First-principles data

1. vacancy on an O site near the interface of nitrided SiO$_2$ with Si(001), at a depth of 2.7 Å in amorphous SiO$_2$ from interface 1, 2-fold coordinated by Si: TASK (remark: one site in one model; shallow levels aren't counted) stable charge state throughout the Si band gap 0.00 e
2. interstitial B near the interface of HfO2/SiO2 on Si(001) (model 2), 0.0 Å into the amorphous SiO2 from interface 3, the second interface of SiO2 with HfO2, bonded to 2 O at charge +3, bonded to 2 Hf + 1 O at charge -1: r²SCAN (remark: one site in one model; shallow levels aren't counted; includes a wider rearrangement of the stack; the defect moves or rebonds away from this site; its depth differs with its charge) stable charge state throughout the Si band gap 1 e
3. Si dangling bond (backed by two N and one O) with added O near the interface of Si2N2O on Si(001), distance from interface 2 into the amorphous Si$_2$N$_2$O: 3.4 Å: HSE06 (remark: one site in one model; shallow levels aren't counted; a lower structure may be missing; the passivant also bonds to other atoms) stable charge state throughout the Si band gap -1 e
4. O_i near the interfaces of the ZrO$_2$/SiO$_2$/Si(001) stack, 6.5 Å into the Si from interface 1, the upper (001) face of Si against SiO2, bonded to 2 Si at charge 0: r²SCAN (remark: one site in one model; shallow levels aren't counted) stable charge state throughout the Si band gap 0.00 e